Calculations on TaRhIr2 (P4/mmm) with SCAN (remark: doubtful: it includes the strain energy of another functional's geometry) yield an E_f of -0.8 eV atom⁻¹.